4H-SiC, (Ga_Si–H_i) defect complex, 4H polytype, charge 0, C1 symmetry, local vibrational mode: the highest of 3, mainly a stretch of C-H by DFT-r2SCAN => kinetic energy distribution (KED) fraction for the H atom in the defect 0.93, fraction of the mode's kinetic energy on a C atom 1.10 Å from the defect's H atom 0.07, vibration angle of the defect's H atom with respect to the c-axis 86 °
m-HfO2, (F_i–H_i) defect complex, charge 0, C1 symmetry, local vibrational mode: the highest of 2, mainly a stretch of O-H by DFT-r2SCAN => kinetic energy distribution (KED) fraction for the H atom in the defect 0.94, modal KE fraction (O neighbour, 0.97 Å from defect H) 0.06
Si, (Te_Si–C_i) defect complex, charge +2, C1 symmetry, local vibrational mode: the 5th highest of 5, mostly of atoms other than the defect's C by DFT-r2SCAN => mode kinetic energy fraction on the larger contributor of 2 nearby Si atoms 0.23, fraction of the mode's kinetic energy on a Si atom 1.91 Å from the defect's C atom 0.19, fraction of the mode's kinetic energy on a Si atom 1.95 Å from the defect's C atom 0.10, normalised kinetic energy distribution (KED) weight of the Si atom contributing less to the mode out of 2 nearby 0.07, kinetic energy distribution (KED) fraction for the C atom in the defect 0.07, fraction of the mode's kinetic energy on a Si atom 1.93 Å from the defect's C atom 0.02